Computed values

B–C bond cleavage (BC* → B* + C*) on the Si termination of NbSi2(10-12) by rev-vdW-DF2 (remark: not checked against measurements) => reaction energy for separately adsorbed reactants and products 0.41 eV
amorphous Al2O3 with 7.2 OH per nm², reaction O-H* + MoO2Cl2 → O-MoO2Cl* + HCl at a full inhibitor layer of phenol (bound by phenol + OH* → C6H5O* + H2O; 3.6 per nm²), 1.11 nm² cell by optB88-vdW//r2SCAN+rVV10 (remark: not checked against measurements; one patch of a glass that a learned potential made; the separated products may be too high; the slab has a lower form) => overall reaction energy, separated reactants to separated products -0.22 eV